Cd7SSe2Te4 (Cm, monoclinic), substitutional In impurity at the Cd site (site 4 of 7), substituted fraction x = 1/14
functional: hybrid DFT (HSE06)
calculated maximum bandgap in the neighbourhood of the Fermi energy: 0.746 eV
calculated energy separation between the highest filled and lowest empty states: 0.000 eV

KLiPdCl6 (P312, trigonal)
functional: DFT (r2SCAN)
hole effective mass m_h* harmonically averaged over directions: 4.440 m_0

Sc3Rh7P4 (C2/m), neutral Rh vacancy (site 2 of 4), 28-atom cell
functional: GAM
remark: doubtful: the average over energy may be far from the value at the Fermi level itself, and can even change the other way
density of electronic states g(E) within roughly 0.4 eV on either side of the Fermi level: 0.583 states/eV per atom

Hf2PdCu2 (P4/mbm, tetragonal)
functional: HSE12s
density of electronic states g(E) within roughly 0.4 eV on either side of the Fermi level: 0.667 states/eV per atom

Sb2S2Te (R-3m)
functional: rev-vdW-DF2
remark: doubtful
hole effective mass m_h* harmonically averaged over directions: 0.437 m_0

Ta3NbCo8Ga4 (Pm-3m)
functional: DFT-PBEsol
ΔH_f: -0.38 eV atom⁻¹

SrAu3Si2 (C2/m, monoclinic), (100) surface, 14.6 Å thick film
functional: DFT-PBEsol
WF: 3.81 eV

HfRh6Ge3P (P-6m2, hexagonal), substitutional Sn impurity at the Ge site, substituted fraction x = 1/9
functional: PET-MAD-S 1.6 (machine-learned potential)
energy of substitution: 0.69 eV